transition state of the gas-phase reaction Ru(C2H5)Cp(CO)2 + Si(OH)3(Si(OH)3) → Ru(Si(OH)3)(C2H5)(CO)2 + Si(OH)3(cyclo[CHCHCHCHCH]), singlet path, step 1 of 2; second reactant: a molecular model of an oxygen vacancy, which is an Si-Si bond; surface modeled: silica; ωB97X-D3(BJ); Si–C distance (bond formed in the reaction): 3.05 Å; silicon-carbon bond order from Mayer analysis for the bond that the reaction forms: 0.04
gas-phase protolysis Si(CH3)(N(CH3)2)(NH2)2 + NH3 → Si(N(CH3)2)(NH2)3 + CH4; ωB97X-D3(BJ); reacting Si-C bond length in reactant 1: 1.87 Å; Si–C Mayer bond order in the first reactant (reacting bond): 1.13; q_Hirshfeld(Si) in the first reactant: 0.45 e; internuclear distance of the reacting H–N bond in the second reactant: 1.01 Å; Mayer bond order (MBO) of the reactive H–N bond in the second reactant: 1.00